Calculated properties

At the r2SCAN, with independent particles level, Ba3ZnO (space group Pm-3m) shows a film's extinction coefficient k at 193 nm of 0.68 and a film's refractive index n at 193 nm of 1.02.
According to r2SCAN+U with the gap of HSE06, with independent particles, Ruddlesden–Popper Sr3V2O7 has a film's extinction coefficient k at 193 nm of 1.12 and a film's refractive index n at 193 nm of 2.09.
At the r2SCAN, with independent particles level, tetragonal Au2 Si2 Y1 (space group #139) shows a film's extinction coefficient k at 193 nm of 1.88, a film's refractive index n at 193 nm of 1.43 and a thickness for an optical density of 3 at 193 nm of 58 nm.
According to r2SCAN+rVV10, with independent particles, orthorhombic Bi1 Pr3 Te2 (space group #65) has a film's extinction coefficient k at 193 nm of 2.14 and a film's refractive index n at 193 nm of 1.65.
At the r2SCAN, with independent particles level, tetragonal Ba1 Gd1 Sb1 (space group #139) shows a film's extinction coefficient k at 193 nm of 1.90, a film's refractive index n at 193 nm of 1.28 and a thickness for an optical density of 3 at 193 nm of 58 nm.
According to r2SCAN+rVV10, with independent particles, Ni4As3Se5 (space group R3) has a film's extinction coefficient k at 193 nm of 1.63, a film's refractive index n at 193 nm of 1.54 and a thickness for an optical density of 3 at 193 nm of 67 nm.
According to r2SCAN, with independent particles, LuMn4Al8 (space group I4/mmm) has a film's extinction coefficient k at 193 nm of 2.58 and a film's refractive index n at 193 nm of 1.33.
At the r2SCAN, with independent particles level, hexagonal Sc1 Ti3 (space group #194) shows a film's extinction coefficient k at 193 nm of 1.36 and a film's refractive index n at 193 nm of 1.11.
At the r2SCAN, with independent particles level, orthorhombic Ga1 Ge1 Hf1 (space group #63) shows a film's extinction coefficient k at 193 nm of 2.72, a film's refractive index n at 193 nm of 1.47 and a thickness for an optical density of 3 at 193 nm of 40 nm.
At the r2SCAN, with independent particles level, hexagonal Al3 Th1 (space group #194) shows a film's extinction coefficient k at 193 nm of 2.71, a film's refractive index n at 193 nm of 1.12 and a thickness for an optical density of 3 at 193 nm of 41 nm.
At the r2SCAN, with independent particles level, orthorhombic N2 Sr7 Tl3 (space group #65) shows a film's extinction coefficient k at 193 nm of 1.23, a film's refractive index n at 193 nm of 1.00 and a thickness for an optical density of 3 at 193 nm of 91 nm.
At the r2SCAN, with independent particles level, hexagonal Ge1 Ni2 Sr1 (space group #194) shows a film's extinction coefficient k at 193 nm of 1.47 and a film's refractive index n at 193 nm of 1.68.
According to r2SCAN, with independent particles, ThRhCd2 (space group Cmcm) has a film's extinction coefficient k at 193 nm of 1.97 and a film's refractive index n at 193 nm of 1.08.
At the r2SCAN+rVV10, with independent particles level, As5Se8 (space group F-43m) shows a film's extinction coefficient k at 193 nm of 2.07, a film's refractive index n at 193 nm of 0.91 and a thickness for an optical density of 3 at 193 nm of 55 nm.
According to r2SCAN, with independent particles, PrAlGe (space group I41md) has a film's extinction coefficient k at 193 nm of 2.34, a film's refractive index n at 193 nm of 1.15 and a thickness for an optical density of 3 at 193 nm of 47 nm.
At the r2SCAN, with independent particles level, tetragonal Ca1 Fe2 Si2 (space group #139) shows a film's extinction coefficient k at 193 nm of 1.83 and a film's refractive index n at 193 nm of 1.79.
At the r2SCAN, with independent particles level, cubic SrVO3 (space group #221) shows a film's extinction coefficient k at 193 nm of 0.77 and a film's refractive index n at 193 nm of 1.78.
At the r2SCAN, with independent particles level, cubic B1 Mg2 (space group #225) shows a film's extinction coefficient k at 193 nm of 2.12, a film's refractive index n at 193 nm of 0.97 and a thickness for an optical density of 3 at 193 nm of 53 nm.
At the r2SCAN, with independent particles level, fluorite-type cobalt disilicide shows a film's extinction coefficient k at 193 nm of 3.03 and a film's refractive index n at 193 nm of 2.76.